First-principles data

monoclinic Pt4Ag (space group C2/m), (001) facet, 6.0 Å thick layer; LDA (remark: doubtful: it includes the strain energy of another functional's geometry); surface energy: 2.37 J/m2
trigonal NaLi2LaP2 (space group P-3m1); PBEsol; mean atomic volume: 18.6 Å³/atom
triclinic SiSTe (space group P-1); HSE06+D3(BJ); calculated largest energy gap near the Fermi level: 2.599 eV; calculated HOMO-LUMO energy gap ΔE_HL: 2.599 eV
tetragonal Mg4Au5Al (space group P4/mmm), neutral missing gold atom (site 1 of 3), 40-atom host supercell; BEEF-vdW (remark: doubtful); density of states within about 0.4 eV of the Fermi energy: 0.263 states/eV per atom
MgIrZn (space group Imma); r2SCAN; E_form: -0.38 eV atom⁻¹
orthorhombic MgHf2Ti3Ni6 (space group Immm); r2SCAN; volumetric mass density: 8.464 g/cc; mean nearest-neighbour distance: 2.560 angstrom; lattice parameter a: 4.275 angstrom; length of lattice vector b: 6.210 angstrom; lattice parameter c: 12.96 angstrom; Ti–neighbour distance averaged over the 8 closest atoms: 2.578 angstrom
wurtzite GaP (space group P63mc), Pd substituting for Ga, 1 in 18; r2SCAN+D3(BJ) (remark: doubtful: the moment doesn't fit the electron count, so bands are partly filled on this k-mesh); total magnetization of the cell: 1.148 Bohr magnetons; maximum atom-resolved spin moment: 0.280 Bohr magnetons
rhombohedral TlCu2InCl6 (space group R-3), neutral interstitial helium, 40-atom simulation cell, with respect to the elemental phases; HSE06 (remark: doubtful: it includes the strain energy of another functional's geometry); defect formation energy: 0.10 eV
monoclinic TiCuAu8 (space group C2/m); MACE-MPA-0 (machine-learned potential); isotropic shear modulus μ (Hill approximation): 25.99 GPa; Hill-averaged Young's modulus: 73.32 GPa; largest normal-mode wavenumber at the simulation cell's Brillouin-zone center: 177.3 1/cm; enthalpy of mixing ΔH_mix from the C2/m end members TiAu9 and TiCu9: -14.84 meV per atom; ν_H: 0.410; speed of sound (longitudinal, polycrystalline): 3.249 km s⁻¹
rhombohedral BaPdNiGa (space group R3m); r2SCAN; lattice parameter a: 4.315 angstrom; lattice parameter c: 16.64 angstrom; volumetric mass density: 6.909 g/cc; mean nearest-neighbour distance: 2.664 angstrom; minimum atomic pair distance r_min: 2.505 angstrom
rhombohedral TiTa2VC3 (space group R3m), neutral native tantalum interstitial, 28-atom host supercell; r2SCAN+D3(BJ)-ATM+SOC; density of states within about 0.4 eV of the Fermi energy: 0.435 states/eV per atom
orthorhombic SrAu2SnS4 (space group I222), (010) facet, 7.6 Å thick layer; PBEsol+D3 (remark: doubtful: it includes the strain energy of another functional's geometry); surface energy: 0.68 J/m2
monoclinic NaLaNiWO6 (space group P2_1/m); r2SCAN0; calculated largest energy gap near the Fermi level: 5.332 eV; calculated HOMO-LUMO energy gap ΔE_HL: 5.332 eV; maximum atom-resolved spin moment: 1.786 Bohr magnetons
orthorhombic TaCo (space group Cmcm), (110) facet, 8.5 Å thick layer; HSE06; density of states within about 0.2 eV of the Fermi energy: 0.645 states/eV per atom
monoclinic Ca2Ir2Al3 (space group C2/m), (001) facet, 12.8 Å thick layer; PBEsol (remark: doubtful); density of states within about 0.2 eV of the Fermi energy: 0.461 states/eV per atom
trigonal Sn2PtS3Se3 (space group P3m1); BEEF-vdW; stiffness matrix element C13: 6.06 GPa; stiffness matrix element C33: 12.82 GPa; stiffness matrix element C44: 3.41 GPa; ν_H: 0.243
tetragonal Zr2Ni2GaSb (space group I-42d); PBEsol+U; calculated bandgap energy: 0.26 eV
orthorhombic BeZnSi2P4 (space group Ama2); optB86b-vdW; density of states within about 0.4 eV of the Fermi energy: 0.070 states/eV per atom
Ti4NiZn (space group P4/mmm), (110) surface, 8.4 Å film; PET-OMat-S (machine-learned potential); surface energy: 1.81 J/m2
cubic VAl12 (space group Im-3); r2SCAN+rVV10; density of states within about 0.4 eV of the Fermi energy: 0.494 states/eV per atom
chalcopyrite ZnGeAs2, selenium atom occupying a zinc lattice site, 1/16 substitution; HSE06 (remark: doubtful: it includes the strain energy of another functional's geometry); substitutional energy: 2.87 eV
trigonal PtCuAl (space group P-3m1), (11-20) facet, 4.2 Å thick layer; MACE-MPA-0 (machine-learned potential); surface energy: 1.21 J/m2
orthorhombic Rb2PdF3Cl (space group Amm2); r2SCAN+SOC (remark: doubtful); directionally averaged hole effective mass (harmonic mean): 2.594 mₑ
orthorhombic Ti2Ta2Co3RuAl8 (space group Fmm2); PBEsol; E_form: -0.33 eV atom⁻¹
tetragonal WCu4Al3 (space group P4/mmm), (110) facet, 3.9 Å thick layer; HSEsol; work function Φ: 4.42 eV
Hf3S2SeTe3, neutral missing selenium atom in a sheet, 36-atom host supercell; r2SCAN; thickness t measured between outermost atomic centres: 3.481 angstrom; mean radial shift ⟨Δr⟩ of the defect's first neighbours (negative if inward): 0.429 angstrom; displacement d_max of the most displaced host atom: 0.430 angstrom
TlPO3 (space group P21/c), (001) surface, 18.1 Å film; HSE06; surface energy: 0.13 J/m2
orthorhombic Ba3SrRhAu (space group Pmm2); r2SCAN; calculated bandgap energy: 0.00 eV
tetragonal Fe2Al (space group I4_1/amd), (001) facet, 22.3 Å thick layer; r2SCAN; surface energy: 1.83 J/m2
orthorhombic Mo2NbVSe8 (space group Pmm2); rVV10; K_0: 47 GPa
tetragonal CaLa2CBi (space group P4/mmm); PET-OMat-S (machine-learned potential); isotropic shear modulus μ (Hill approximation): 36.66 GPa; Hill-averaged Young's modulus: 89.05 GPa; stiffness matrix element C11: 111.5 GPa; stiffness matrix element C12: 22.15 GPa; stiffness matrix element C13: 25.13 GPa; stiffness matrix element C33: 100.4 GPa
triclinic ordered Mg0.25Cd0.75S0.25Se0.75 (space group P1); HSE06; lattice parameter a: 4.274 angstrom; length of lattice vector b: 7.382 angstrom; lattice parameter c: 8.151 angstrom; volumetric mass density: 4.774 g/cc; mean nearest-neighbour distance: 2.569 angstrom; S–neighbour distance averaged over the 4 closest atoms: 2.554 angstrom